Sr₂Zn₃ [Cmce, No. 64] / r2SCAN meta-GGA / interband ε2 (0.5 eV): 86 / interband ε2 (0.75 eV): 52 / interband ε2 (1 eV): 39 / interband ε2 (1.25 eV): 30 / interband ε2 (1.5 eV): 22 / interband ε2 (2 eV): 11
Sr₂Pd₃Zn₄Al [P-4m2, No. 115] / r2SCAN meta-GGA / interband ε2 (0.5 eV): 80 / interband ε2 (0.75 eV): 64 / interband ε2 (1 eV): 38 / interband ε2 (1.25 eV): 21 / interband ε2 (1.5 eV): 20 / interband ε2 (2 eV): 12
SmPd₂Ga₂ [I4/mmm, No. 139] / r2SCAN meta-GGA / interband ε2 (3 eV): 6.9 / interband ε2 (5 eV): 8.0
La₃ZnGa₂ [P4/mmm, No. 123] / r2SCAN meta-GGA / interband ε2 (3 eV): 10 / interband ε2 (5 eV): 7.1
La₂Pd₂Pt₆Sb [Amm2, No. 38] / r2SCAN meta-GGA / interband ε2 (0.5 eV): 54 / interband ε2 (0.75 eV): 46 / interband ε2 (1 eV): 39 / interband ε2 (1.25 eV): 38 / interband ε2 (1.5 eV): 31 / interband ε2 (2 eV): 20
NbNi₄Ag [F-43m, No. 216] / r2SCAN meta-GGA / interband ε2 (3 eV): 20 / interband ε2 (5 eV): 6.7
Ag5Zn8 [I-43m] / r2SCAN meta-GGA / interband ε2 (3 eV): 11 / interband ε2 (5 eV): 2.6
ScMg [P4/nmm, No. 129] / r2SCAN meta-GGA / interband ε2 (3 eV): 13 / interband ε2 (5 eV): 4.7
Zr2CuSb3 [P-4m2] / r2SCAN meta-GGA / interband ε2 (3 eV): 15 / interband ε2 (5 eV): 12
Li₂Ca₂Ta₃O₁₀ [I4/mmm, No. 139] / r2SCAN meta-GGA / interband ε2 (3 eV): 0.10 / interband ε2 (5 eV): 1.8
K₂Hg₂Br₅ [C2/m, No. 12] / r²SCAN+rVV10 / interband ε2 (0.5 eV): 0.00 / interband ε2 (0.75 eV): 0.00 / interband ε2 (1 eV): 1.4 / interband ε2 (1.25 eV): 11 / interband ε2 (1.5 eV): 7.6 / interband ε2 (2 eV): 0.00
YScNiPt [F-43m, No. 216] / r2SCAN meta-GGA / interband ε2 (3 eV): 8.3 / interband ε2 (5 eV): 8.9
LaYCu2Bi4 [P4mm] / r²SCAN+rVV10 / interband ε2 (3 eV): 17 / interband ε2 (5 eV): 8.0
Ba2LaB18 [P4/mmm] / r2SCAN meta-GGA / interband ε2 (0.5 eV): 6.9 / interband ε2 (0.75 eV): 11 / interband ε2 (1 eV): 3.2 / interband ε2 (1.25 eV): 1.2 / interband ε2 (1.5 eV): 0.66 / interband ε2 (2 eV): 1.1
BaPdCu5P2 [P4/mmm] / r2SCAN meta-GGA / interband ε2 (0.5 eV): 17 / interband ε2 (0.75 eV): 17 / interband ε2 (1 eV): 16 / interband ε2 (1.25 eV): 17 / interband ε2 (1.5 eV): 20 / interband ε2 (2 eV): 15
Sc₃HfIr₄ [I4/mmm, No. 139] / r2SCAN meta-GGA / interband ε2 (0.5 eV): 54 / interband ε2 (0.75 eV): 28 / interband ε2 (1 eV): 22 / interband ε2 (1.25 eV): 23 / interband ε2 (1.5 eV): 22 / interband ε2 (2 eV): 12
Ba2ZnGa3Al4 [P-4m2] / r2SCAN meta-GGA / interband ε2 (0.5 eV): 62 / interband ε2 (0.75 eV): 36 / interband ε2 (1 eV): 24 / interband ε2 (1.25 eV): 18 / interband ε2 (1.5 eV): 21 / interband ε2 (2 eV): 29
In6Al7 [R-3m] / r2SCAN meta-GGA / interband ε2 (3 eV): 3.6 / interband ε2 (5 eV): 0.74
Sr2Pt2Al [C2/c] / r2SCAN meta-GGA / interband ε2 (3 eV): 6.7 / interband ε2 (5 eV): 5.1
Y₈SbAs₃Te₄ [R-3m, No. 166] / r²SCAN+rVV10 / interband ε2 (0.5 eV): 11 / interband ε2 (0.75 eV): 4.3 / interband ε2 (1 eV): 5.5 / interband ε2 (1.25 eV): 5.8 / interband ε2 (1.5 eV): 3.3 / interband ε2 (2 eV): 4.4
Eu₃PbN [Pm-3m, No. 221] / r²SCAN+rVV10 / interband ε2 (3 eV): 11 / interband ε2 (5 eV): 6.4
LuPt₂Be [Cmcm, No. 63] / r2SCAN meta-GGA / interband ε2 (3 eV): 15 / interband ε2 (5 eV): 7.0
Cu₂AlS₃ [Cc, No. 9] / r2SCAN meta-GGA / interband ε2 (0.5 eV): 17 / interband ε2 (0.75 eV): 10 / interband ε2 (1 eV): 3.9 / interband ε2 (1.25 eV): 2.3 / interband ε2 (1.5 eV): 1.1 / interband ε2 (2 eV): 0.57
ordered Hf₁.₅Zr₁.₅In [Pmmm, No. 47] / r2SCAN meta-GGA / interband ε2 (0.5 eV): 59 / interband ε2 (0.75 eV): 60 / interband ε2 (1 eV): 55 / interband ε2 (1.25 eV): 39 / interband ε2 (1.5 eV): 30 / interband ε2 (2 eV): 21
Rh2Ir2Pt [P-3m1] / r2SCAN meta-GGA / interband ε2 (0.5 eV): 189 / interband ε2 (0.75 eV): 113 / interband ε2 (1 eV): 75 / interband ε2 (1.25 eV): 50 / interband ε2 (1.5 eV): 40 / interband ε2 (2 eV): 34
Mg₅Rh₃ [Cmmm, No. 65] / r2SCAN meta-GGA / interband ε2 (3 eV): 8.2 / interband ε2 (5 eV): 4.3
Ti2NiP [P21/m] / r2SCAN meta-GGA / interband ε2 (0.5 eV): 66 / interband ε2 (0.75 eV): 57 / interband ε2 (1 eV): 32 / interband ε2 (1.25 eV): 23 / interband ε2 (1.5 eV): 22 / interband ε2 (2 eV): 18
LaCu₅Si₃ [Cmcm, No. 63] / r2SCAN meta-GGA / interband ε2 (3 eV): 12 / interband ε2 (5 eV): 8.8
Y₂InAlC [P4/mmm, No. 123] / r2SCAN meta-GGA / interband ε2 (0.5 eV): 13 / interband ε2 (0.75 eV): 24 / interband ε2 (1 eV): 26 / interband ε2 (1.25 eV): 31 / interband ε2 (1.5 eV): 30 / interband ε2 (2 eV): 24
Sr₂Ca₆Ni [Fm-3m, No. 225] / r2SCAN meta-GGA / interband ε2 (0.5 eV): 65 / interband ε2 (0.75 eV): 34 / interband ε2 (1 eV): 23 / interband ε2 (1.25 eV): 15 / interband ε2 (1.5 eV): 12 / interband ε2 (2 eV): 6.9
La₅Co₂Al₃ [Cmcm, No. 63] / r2SCAN meta-GGA / interband ε2 (3 eV): 12 / interband ε2 (5 eV): 5.4
Mg3Au4Ga7 [C2/m] / r2SCAN meta-GGA / interband ε2 (0.5 eV): 134 / interband ε2 (0.75 eV): 88 / interband ε2 (1 eV): 65 / interband ε2 (1.25 eV): 47 / interband ε2 (1.5 eV): 37 / interband ε2 (2 eV): 28